Calculated properties

| compound | space group | theory | bulk modulus [GPa] |
|---|---|---|---|
| Al₂Ti₃ | R-3m, rhombohedral | r²SCAN | 116 |
| UHfZr2C4 | R3m | r²SCAN | 212 |